alpha-gallium oxide / LDA (remark: doubtful: it includes the strain energy of another functional's geometry) / formation energy -2.18 eV/atom [observed: Ga2O3 (C2/m): formation enthalpy -1083.3 kJ/mol (298 K)]
GeSiO4 (C222_1), (110) facet, film 15.0 angstroms in thickness / r2SCAN / electron affinity 3.58 eV
Sc3Al2N5 (Immm) / MACE-MPA-0 (machine-learned potential) / bulk modulus 218 GPa
Li2TaNbO6 (R-3), (11-20) surface, 10.4 Å film / revPBE (remark: doubtful: it includes the strain energy of another functional's geometry) / surface energy 0.72 J/m2